Computed values

## ThCr2Si2-type LaCo2Si2 [I4/mmm]
PBEsol results
density of states within about 0.4 eV of the Fermi level: 0.775 states/eV per atom

## Ba₂TlPCl₂ [P6̄m2, No. 187], biaxially strained by +1.5% in the (0001) plane
r2SCAN results
remark: doubtful
hole mass (harmonic mean over directions): 4.370 m_e

## ordered Mg₀.₂₅Hg₀.₂₅Cd₀.₅Te [R3m, No. 160]
HSE06 results
formation energy: -0.6 eV/atom

## HfCr3Al2C2 [P3m1]
r2SCAN results
elastic constant C33: 320.4 GPa
elastic constant C44: 143.3 GPa
Poisson's ratio (Hill average): 0.209
longitudinal speed of sound in a polycrystal: 7.104 km/s
transverse speed of sound in a polycrystal: 4.307 km/s
elastic Debye temperature: 615.4 K

## LiZnIn₂ [R3̄m, No. 166]
r2SCAN+D4 results
remark: doubtful
mean Fermi velocity: 9.338 10⁵ m/s

## C₄H₁₂Br₆O₄Ta₂ [P1̄, No. 2], biaxially strained by -3% in the (001) plane
r2SCAN+D3(BJ) results
energy relative to the unstrained cell: 2.562 meV/atom
mean in-plane stress, positive in tension: -1.032 GPa

## CaAgAs [P6̄m2, No. 187]
SCAN results
density of states within about 0.2 eV of the Fermi level: 0.197 states/eV per atom
mean Fermi velocity: 4.233 10⁵ m/s
energy relative to the P63mc structure: 63.92 meV/atom

## ordered Cd₀.₆Zn₀.₄Se₀.₆Te₀.₂S₀.₂ [Cm, No. 8]
PET-OMat-S (machine-learned potential) results
volume: 28 Å³/atom